NiBi2SbO8 in Cmmm, orthorhombic by r2SCAN+U -> magnetic moment 0.00 μ_B/atom
MgHgNiF6 in P-31c by r2SCAN+U -> magnetic moment 0.00 μ_B/atom
FeCoP2O7 in P1, triclinic by r2SCAN+U -> magnetic moment 0.00 μ_B/atom
ZnCuTi2 in P4/mmm, tetragonal by r2SCAN -> magnetic moment 0.00 μ_B/atom
IrY6As2 in P-62m, hexagonal by r2SCAN+rVV10 -> magnetic moment 0.39 μ_B/atom
UNiBaS4 in P-1, triclinic by r2SCAN -> magnetic moment 0.00 μ_B/atom
RhCoLa4 in C2/m, monoclinic by r2SCAN -> magnetic moment 0.10 μ_B/atom
HfCe3K3Se8 in R-3m, rhombohedral by r2SCAN+rVV10 -> magnetic moment 0.20 μ_B/atom
CoZnAc2O6 in R-3, rhombohedral by r2SCAN+U -> magnetic moment 0.00 μ_B/atom
Ti3CoBa8Si8O32 in P4, tetragonal by r2SCAN+U -> magnetic moment 0.10 μ_B/atom
CaCrF5 in P212121 by r2SCAN+U -> magnetic moment 0.43 μ_B/atom
MnTlRbCl4 in P21/m, monoclinic by r2SCAN+U+rVV10 -> magnetic moment 0.00 μ_B/atom
Al2ZrSc in Amm2, orthorhombic by r2SCAN -> magnetic moment 0.00 μ_B/atom
K3BaCe2O6 in C2/m by r2SCAN+U -> magnetic moment 0.08 μ_B/atom
Ti2AuZn3 in Fmmm by r2SCAN -> magnetic moment 0.00 μ_B/atom
PuLi2Cs2Te4 in C2/m, monoclinic by r2SCAN+rVV10 -> magnetic moment 0.00 μ_B/atom
C4H18Cl4CoN8O4 in P21/c, monoclinic by r2SCAN+rVV10 -> magnetic moment 0.00 μ_B/atom
Co3Ge in Fm-3m, cubic by r2SCAN -> magnetic moment 1.11 μ_B/atom
Ti3CrB4 in Pm by r2SCAN -> magnetic moment 0.07 μ_B/atom
AuAgBa4 in P4/mmm, tetragonal by r2SCAN -> magnetic moment 0.04 μ_B/atom
CrLa2O5 in Pnma, orthorhombic by r2SCAN+U -> magnetic moment 0.00 μ_B/atom
WMn2Ba3O9 in P-3m1, trigonal by r2SCAN+U -> magnetic moment 0.53 μ_B/atom
Cu3LaTl2F12 in P-1, triclinic by r2SCAN+U -> magnetic moment 0.11 μ_B/atom
Cr2W3V4 in C2/m, monoclinic by r2SCAN -> magnetic moment 0.00 μ_B/atom
AlZrSc2 in I-4m2, tetragonal by r2SCAN -> magnetic moment 0.00 μ_B/atom
Cr4AlLiTe8 in F-43m, cubic by r2SCAN+rVV10 -> magnetic moment 0.86 μ_B/atom
Fe6TaHf5 in Cmmm, orthorhombic by r2SCAN -> magnetic moment 0.00 μ_B/atom
PuCs2Br4F2 in P-1, triclinic by r2SCAN+U -> magnetic moment 0.44 μ_B/atom
Fr2NiBr5 in I4mm by r2SCAN+U+rVV10 -> magnetic moment 0.12 μ_B/atom
FeYbGe in C2/m, monoclinic by r2SCAN -> magnetic moment 0.00 μ_B/atom
PtMn3Nb2 in R-3m, rhombohedral by r2SCAN -> magnetic moment 0.00 μ_B/atom
Cr8ZnAg3Se16 in R3m, rhombohedral by r2SCAN -> magnetic moment 0.78 μ_B/atom